{"formula": "MoN", "case": "slab model of the (11-20) surface, ~7 Å thick", "xc": "PBE", "computed band gap Eg [eV]": 0.00}
{"formula": "NbAs", "sg": "I4₁md", "case": "(110)-oriented surface, film thickness 6.1 Å", "xc": "LDA", "surface energy γ [J/m^2]": 2.27}
{"formula": "InGaPAs", "sg": "R3m", "case": "Si substituting for Ga, 1 in 7", "xc": "PBEsol", "cell length a [Å]": 4.075, "unit cell dimension c [Å]": 20.09, "average bond length at the dopant site (4 nearest neighbors) [Å]": 2.364, "ΔV/V (per-atom volumes) [%]": 0.077}
{"formula": "B₃P₂Sb", "sg": "P3m1", "case": "neutral P vacancy (site 1 of 2), supercell of 24 atoms", "xc": "PBE+D3(BJ)", "total magnetization of the cell [μB]": 1, "largest local magnetic moment (spin contribution) [μB]": 0.838}
{"formula": "dhcp Al", "sg": "P6₃/mmc", "case": "(0001)-oriented surface, film thickness 11.8 Å", "xc": "PBEsol", "average nearest-neighbor distance [Å]": 2.824, "height difference between the highest and lowest nuclei in the film [Å]": 9.468, "shortest interatomic distance [Å]": 2.824}
{"formula": "BN", "sg": "P-6m2", "case": "S at the N position (site 2 of 2), 1 out of 18", "xc": "rev-vdW-DF2", "substitution energy E_sub [eV]": 5.34}
{"formula": "Li3LaBi2", "sg": "P-3m1", "case": "(10-10) surface, 16.2 Å film", "xc": "PBE+D3", "remark": "doubtful: it includes the strain energy of another functional's geometry", "surface energy γ [J/m^2]": 1.09}
{"formula": "RuAl", "sg": "P4/mmm", "case": "biaxially strained by +3% in the (001) plane", "xc": "revTPSS", "average DOS within approximately ±0.4 eV of the Fermi level [states/eV per atom]": 0.749}